With G0W0@ωB97X-D3(BJ)//ωB97X-D3(BJ), we obtain for gaseous NiF(dmap) (name: (1-dimethylamino-2-propoxo)fluoronickel) (remark: not checked against measurements) a binding energy of occupied level 43, counted from the highest, with levels of like energy grouped of 29.3 eV, a binding energy of occupied level 44, counted from the highest, with levels of like energy grouped of 30.0 eV, a binding energy of occupied level 45, counted from the highest, with levels of like energy grouped of 30.2 eV and a binding energy of occupied level 46, counted from the highest, with levels of like energy grouped of 33.5 eV.